First-principles data

Compound	Case	Method	Remark	Result
In2O3 (amorphous)	In atom (bonded to 6 O at 2.10 to 2.30 Å), defect-free, melt-quenched sample 3	r2SCAN with semicore states	such values missed their lab check, which had only other elements; a learned potential made the glass	QCC C_Q for In-115 -226 MHz
monoclinic (P21/c) HfO2 with Y on 6.25% of the cation sites, Ce on 3.12% of the cation sites and compensating vacancies on 1.56% of the O sites	stress-free, one quasi-random Hf29Y2CeO63 cell	r2SCAN+rVV10	-	effective coordination number (ECN) of Y 6.7; d_mean(Y), bond length 2.261 Å; effective coordination number (ECN) of Hf 6.6; d_mean(Hf), bond length 2.125 Å; effective coordination number (ECN) of Ce 5.9; d_mean(Ce), bond length 2.243 Å
an O vacancy with added N near the interface of amorphous HfO2 on amorphous In3GaZn2O8	0.1 Å into the amorphous HfO2 from interface 1	HSE06 hybrid DFT	one site in one model; includes a wider rearrangement of the stack; this method missed its lab check	(+4/+1) charge transition level above the a-In3GaZn2O8 VBM 1.60 eV
aqueous cleavage of the Hf-O bond of Hf(OH)3-OAl(OH)2(H2O) (a cluster model of doped or mixed HfO2) by water	hydrolysis in pure H₂O, 3 explicit waters in addition to the reactants	PBE0-D3(BJ)/SMD//B3LYP-D4	this method missed its lab check; the change with temperature is unreliable; the metal has fewer neighbors than in many solids, so may react far more easily than its film; the metal may hold too few waters; ωB97M-V's barriers on metals are below measured ones; forms with a further bridge, which can be much lower, were left out	log₁₀(k_TST/s⁻¹) per bond (pure H₂O, 80 °C) 4.6; log₁₀(k_TST/s⁻¹) per bond (pure H₂O, 160 °C) 5.9
clean ruthenium (0001) surface	reaction Hf(NMe2)4 → C8H23HfN4* + H* (by C-H scission; Hf(NMe2)4 = tetrakis(dimethylamido)hafnium) at a full inhibitor layer of 2,2,6,6-tetramethyl-3,5-heptanedione (enol) (bound by Hthd → C11H19O2* + ½ H2; 1.9 per nm²), less one molecule per cell,, 1.57 nm² surface unit cell	rev-vdW-DF2//r2SCAN+rVV10	not checked against measurements	ETS relative to the separated reactants -0.55 eV; activation barrier relative to the adsorbed state 0.36 eV; ΔETS, inhibited minus uninhibited surface, each at its best site 2.28 eV; energy of the adsorbed products relative to the separated reactants -0.94 eV
V_O defect in amorphous In-Zn oxide, In/Zn = 1/5	-	DD-PBE0 + transition-state theory with r2SCAN prefactors	a learned potential made the glass; not checked against measurements	sample-to-sample standard deviation of the diffusion activation energy, charge +2, 100–400 °C 0.26 eV
amorphous In-Ga-Zn oxide (In:Ga:Zn = 2:1:1)	O atom (bonded to 1 In, 1 Ga and 2 Zn; 3.34 Å from the defect) at interstitial H (charge +1; as a hydroxyl; nearest metals In at 2.6 Å, In at 2.8 Å, Ga at 2.8 Å, In at 2.9 Å and Ga at 3.1 Å)	r2SCAN meta-GGA	such values missed their lab check; a learned potential made the glass	C_Q (e²qQ/h) of ¹⁷O -1.78 MHz; EFG tensor asymmetry 0.89
surface reaction NBN_ads → BN_ads + N_ads on single-crystal Mo(110)	-	RPBE//rev-vdW-DF2	-	reaction barrier measured from the adsorbed reactant 0.96 eV